{"compound": "SiO2 on Si0.5Ge0.5(001) strained to Si", "system": "Si atom (bonded to 3 O at 1.62 to 1.65 Å and 1 Si at 2.63 Å; 1.4 Å from the defect's centre; 3.3 Å into the amorphous SiO2 from the interface) at an O vacancy (charge 0; 3.0 Å into the amorphous SiO2 from the interface) in a stack", "method": "r²SCAN ΔSCF on HSE06 geometries", "remark": "atoms' shifts narrowly missed their lab check; one small model of the interface; the alloy is an ordered stand-in; a final state kept from drawing electrons into an empty level; the frozen core made Si's shifts 12% too large in test molecules", "Si 2p chemical shift relative to the same atom in the absence of the defect [eV]": -0.69}
{"compound": "the reaction IrF* → Ir* + F* on Si-terminated IrSi(011) (axes b < a < c) precovered with 5.1 F per nm²", "system": "1.57 nm² cell", "method": "r²SCAN+rVV10//rev-vdW-DF2", "remark": "this method puts whole depositions too far uphill; the surface itself rearranges; the layer rearranges into a higher form than its reference, and a lower one may exist; an adsorbed state may be short-lived", "energy change of the surface reaction, each species adsorbed on its own [eV]": 0.28}
{"compound": "α-quartz SiO2", "space_group": "P3221", "system": "B on Si's site next to interstitial Na, charge +1, spin 1/2, about C1 symmetry, nucleus: B with 3 O at 1.35 to 1.39 Å, part of the defect, 2.57 Å from the atom with the most spin", "method": "HSE06 hybrid DFT", "remark": "not fully relaxed", "nuclear quadrupole coupling constant of ¹¹B [MHz]": 3.38, "quadrupolar asymmetry parameter η_Q": 0.25, "Voronoi spin population of the atom [electrons]": -0.002, "p-orbital spin population in the atom's PAW sphere [electrons]": -0.001}
{"compound": "AlN", "system": "substitutional Sb on the N site, charge +3, spin 3/2, about C3v symmetry, nucleus: Al with 4 N at 1.84 to 1.96 Å and 1 Al at 2.55 Å, 4.62 Å from the atom with the most spin, mean of 3 alike", "method": "r²SCAN on HSE06 geometries", "remark": "the ground state is unsure", "quadrupole coupling constant C_Q(²⁷Al) [MHz]": -10.0, "Voronoi spin population of the atom [electrons]": 0.012}
{"compound": "cubic Y2O3", "space_group": "Ia-3, no. 206", "system": "substitutional Bi on the Y site, on the Y site with 6 O neighbours at a mean 2.28 Å, net spin 1 μB at charge -3 and 0 μB at charge -4", "method": "HSE06 hybrid DFT", "remark": "one charge is never the lowest (negative U); it has rearranged away from the named sites; the same atoms are lower as another defect; the host also self-traps holes; such values missed their lab check", "emission bandwidth at 0 K for hole capture by a center of charge -4 [eV]": 0.45}
{"compound": "InSb", "system": "substitutional Bi on the Sb site, in the growth that favours it most, with chemical potentials relative to the elements of 0 eV for Bi and -0.33 eV for Sb", "method": "r²SCAN+rVV10 with HSE06 band edges", "remark": "an unsure finite-size correction; not checked against measurements", "formation energy at the VBM for charge state 0 [eV]": 0.03, "formation energy with the Fermi level at midgap [eV]": 0.03}
{"compound": "non-crystalline In-Ga oxide of metal composition In:Ga = 3:1", "system": "O atom (bonded to 4 In; to 5 In without the defect; 2.55 Å from the defect) at an O vacancy (charge +2; the missing O was bonded to 3 In and 1 Ga; nearest metals In at 2.1 Å, Ga at 2.4 Å, In at 2.5 Å, In at 2.7 Å and Ga at 3.3 Å)", "method": "HSE06 on r²SCAN geometries", "remark": "such values missed their lab check; a learned potential made the glass", "C_Q(¹⁷O) [MHz]": -2.61}
{"compound": "amorphous multicomponent oxide with In, Ga and Zn cations in a mole ratio of 1:1:2", "system": "Zn atom (bonded to 4 O at 1.94 to 1.98 Å), defect-free, quenched sample 7", "method": "r²SCAN with semicore states", "remark": "such values missed their lab check; a learned potential made the glass", "QCC C_Q for Zn-67 [MHz]": 6.7}
{"compound": "antipolar orthorhombic (Pbca) ZrO2 with La on 12.5% of the cation sites and compensating vacancies on 3.12% of the O sites", "system": "clamped to the polar phase's (001) plane at +2% biaxial strain, in its own lowest orientation, one quasi-random Zr28La4O62 cell", "method": "HSE06 on r²SCAN+rVV10 geometries", "remark": "not checked against measurements; the polar phase is strongly distorted", "total energy relative to the ferroelectric orthorhombic (Pca2_1) film [meV per formula unit]": -10.3}
{"compound": "clean W(110)", "system": "Ru atom (bonded to 6 C, and to 4 W of the surface) of intact adsorbed RuCp2, coverage 0.88 per nm²", "method": "RPBE ΔSCF on r²SCAN+rVV10 geometries", "remark": "not checked against measurements; partly dissociated, with a bond stretched by over 18%; less sure for a transition metal in a compound", "core-level Ru 3d5/2 binding-energy shift (relative to Ru bonded to 10 C in gaseous RuCp2, after adding the adsorbate-free surface's work function) [eV]": -1.17}
{"compound": "OH on Ir(211) in the presence of preadsorbed EtCp (1.6 ligands/nm²)", "system": "1.82 nm² cell", "method": "rev-vdW-DF2", "remark": "this method missed its lab check on clean surfaces; the clean surface's cell may differ in width", "ΔE_ads relative to the clean surface (positive = weaker adsorption) [eV]": 0.07}
{"compound": "interstitial H near the interface of Al2O3 on Si(001)", "system": "0.0 Å into the amorphous Al2O3 from interface 2, the lower (001) face of Si against Al2O3, bonded to 1 Si at charge +1, bonded to 1 Si at charge -1", "method": "HSE06 hybrid DFT", "remark": "one site in one model; its rebonding leaves an atom further out short of a bond", "net magnetic moment (spin only) in charge state 0 [Bohr magnetons]": 1, "minimum bond length at the H atom (H–Si bond), charge state 0 [Å]": 1.483, "IAO atomic charge of H for the defect in charge state 0 [e]": -0.07, "maximum on-site spin moment from Hirshfeld partitioning, on Si, charge state 0 [Bohr magnetons]": 0.43}